Computed values

(2×1)-reconstructed Si(100) surface with one Si–OH and one Si–H per dimer, all Si–OH on the same side of the row, Si atom (in Cl4Si2; bonded to 3 Cl and Si) of the adsorbed product of the step O-H* + O-Si(SiCl3)Cl2* → (O)2Si(SiCl3)Cl* + HCl (earlier: Si2Cl6 binds at O-H and loses Cl as HCl; SiCl3 = trichlorosilyl), areal coverage of 0.85 per square nanometer / HSE06 ΔSCF on r2SCAN+rVV10 geometries (remark: not checked against measurements; the surface is metastable, as it has a lower form; the product may have lower forms) / core-level Si 2p3/2 binding-energy shift (relative to Si bonded to 3 Cl and Si in gaseous Si2Cl6) -1.76 eV
loss of one H atom from adsorbed CH3CHCH2 to the Rh(100) surface, leaving CH2CHCH2* and H* / harmonic transition-state theory on RPBE//rev-vdW-DF2 / log10 of the forward rate constant in s⁻¹ (200 °C) 10.2 / log10 of the forward rate constant in s⁻¹ (300 °C) 10.6 / log10 of the forward rate constant in s⁻¹ (400 °C) 10.9 / log10 of the backward rate constant in s⁻¹ (300 °C, per site at unit coverages) 7.8 / log10 of the reaction probability per collision from the gas (300 °C) -3.0
gas-phase channel e⁻ + Mo(CO)5·C5H5N → Mo(CO)5⁺ + C5H5N + 2 e⁻, py: pyridine / B2GP-PLYP-D3(BJ)//ωB97X-D3(BJ) (remark: not checked against measurements) / thermochemical threshold energy at 0 K 10.00 eV
C on Ga's site with added H near the interface of SiO2 on the polar faces of GaN, d = 3.7 Å into GaN, interface 1: Ga-polar GaN(0001)/SiO2 / r²SCAN (remark: one site in one model; the passivant doesn't stay bonded at the defect; not checked against measurements) / binding energy (positive if bound) relative to a free H atom (charge +2 before and after) 4.32 eV / binding energy (positive if bound) relative to a free H atom (charge +1 before and after) 2.66 eV / binding energy (positive if bound) relative to a free H atom (Fermi level at the VBM of GaN) 4.18 eV / binding energy (positive if bound) relative to a free H atom (Fermi level at mid-gap of GaN) 3.00 eV